A native silicon interstitial neighboring indium on a lattice site (Si(i)–In(Si)) in diamond cubic Si (charge 0, spin 1/2, about Cs symmetry, nucleus: Si with 3 Si at 2.34 to 2.35 Å and 1 In at 2.59 Å, 2.94 Å from the atom with the most spin) was studied in HSE06 hybrid DFT (remark: probably depends on the cell's size; the isotropic part lacks core polarization), where its Si-29 contact hyperfine constant equals -35.2 MHz and its b(²⁹Si) (A∥ = a + 2b) equals -2.96 MHz. Within PBEsol on HSE06 geometries, a manganese-on-silicon substitution (Mn(Si)) in 4H-SiC (4H polytype, charge +1, spin 1, on the hexagonal site of Si, about C3v symmetry, nucleus: Si with 4 C at 1.87 to 1.90 Å, 3.11 Å from the atom with the most spin, mean of 3 alike) (remark: may be spin-contaminated; the isotropic part lacks core polarization) is found to have a Si-29 contact hyperfine constant of -6.54 MHz and a b(²⁹Si) (A∥ = a + 2b) of -1.22 MHz. Within r2SCAN on HSE06 geometries, a sulfur-on-nitrogen substitution (S(N)) in β-Si3N4 (charge -2, spin 1/2, on the N site with 3 Si at a mean 1.74 Å, about C1 symmetry, nucleus: Si with 4 N at 1.69 to 1.75 Å, 5.46 Å from the atom with the most spin) (remark: this charge is never the stable one; the isotropic part lacks core polarization) is found to have a Si-29 contact hyperfine constant of -20.1 MHz and a b(²⁹Si) (A∥ = a + 2b) of -1.13 MHz. Within r2SCAN on HSE06 geometries, a beryllium-on-silicon substitution (Be(Si)) in alpha-quartz SiO2 (P3221, trigonal) (charge -1, spin 1/2, about C1 symmetry, nucleus: Si with 4 O at 1.61 to 1.62 Å, 4.25 Å from the atom with the most spin) (remark: the isotropic part lacks core polarization) is found to have a Si-29 contact hyperfine constant of -2.45 MHz and a b(²⁹Si) (A∥ = a + 2b) of -0.40 MHz. Within PBEsol on HSE06 geometries, a germanium monovacancy (V(Ge)) in zinc blende Si0.5Ge0.5 (F-43m, cubic) (an ordered alloy, charge -3, spin 1/2, about C2v symmetry, nucleus: Si with 3 Ge at 2.44 to 2.46 Å, 3.1 Å from the atom with the most spin, mean of 2 alike) (remark: a lower, rearranged state exists; the state is in doubt; rough, as it's sensitive to the k-mesh; the isotropic part lacks core polarization) is found to have a Si-29 contact hyperfine constant of 15.6 MHz and a b(²⁹Si) (A∥ = a + 2b) of 0.02 MHz. Si on N's site in wurtzite GaN (P63mc) (charge 0, spin 1/2, about C1 symmetry, nucleus: Si with 4 Ga at 2.22 to 2.31 Å, part of the defect and with the most spin) was studied in DD-PBE0 on HSE06 geometries (remark: the isotropic part lacks core polarization), where its Si-29 contact hyperfine constant equals -3.44 MHz and its b(²⁹Si) (A∥ = a + 2b) equals -60.6 MHz.